First-principles data

* OH-terminated α-quartz SiO2(0001) with 9.7 OH nm⁻² as geminal silanols, N atom (in C8H25N4Zr; bonded to H, 2 C and Zr; donating an H bond to O) of reacted Zr(NMe2)4 (turned into C8H25N4Zr (with H from the slab, on O)), areal coverage of 0.70 per square nanometer: PBEsol ΔSCF on r2SCAN+rVV10 geometries (remark: its lab check passed, but had no case like this; other products may be lower) N 1s core-electron binding energy (CEBE) from the adsorbate-free substrate's vacuum level on a scale anchored to one measured line 405.21 eV
* Mo(110), with half a layer of O in threefold hollows (2×1), N atom (bonded to 3 C, and to Mo of the surface) of intact adsorbed NMe3, coverage 0.89 per nm²: PBEsol ΔSCF on r2SCAN+rVV10 geometries (remark: its lab check passed, but had no case like this) BE(N 1s) relative to the Fermi edge with single-line experimental calibration 399.78 eV